Q: What does r²SCAN+rVV10 give for Sn2HfSiO6 in R3, no. 146 (-2% (0001) biaxial strain)?
A: The softest optical mode frequency at q = 0 (negative if unstable) is 120.5 cm^-1.

Q: What does PET-OMat-S (machine-learned potential) give for HfTi3Mo2Pt2 in I4mm?
A: The softest optical mode frequency at q = 0 (negative if unstable) is 65.91 cm^-1.

Task: estimate the PBEsol result for ordered Sn0.5Si0.125Ge0.375 in R3m, no. 160.
Answer: softest optical mode frequency at q = 0 (negative if unstable) 30.12 cm^-1

Q: What does PBEsol give for Ta4Nb4NiPd3 in I4mm, no. 107 (pressurized to 6 GPa)?
A: The softest optical mode frequency at q = 0 (negative if unstable) is 57.55 cm^-1.

Q: What does r2SCAN give for Hf2GaBi3 in P-4m2, no. 115 (-1.5% (001) biaxial strain)?
A: The softest optical mode frequency at q = 0 (negative if unstable) is 60.60 cm^-1.

Q: What does r2SCAN give for NaIn2GaI4 in P2/m, no. 10 (+0.75% [001] uniaxial strain)?
A: The softest optical mode frequency at q = 0 (negative if unstable) is 20.96 cm^-1, the relative permittivity ε_r (electronic contribution, averaged over directions) is 5.963 and the long-wavelength refractive index n_∞ averaged over polarisation directions is 2.442.

Task: estimate the PET-OMat-S (machine-learned potential) result for Cd3Zn2Se2Te3 in Imm2, no. 44 (+1% (010) biaxial strain).
Answer: softest optical mode frequency at q = 0 (negative if unstable) 30.81 cm^-1

Task: estimate the r2SCAN result for RbCuSeTe2 in C2/c, no. 15 (fixed RbAuSeTe2 cell).
Answer: softest optical mode frequency at q = 0 (negative if unstable) 15.78 cm^-1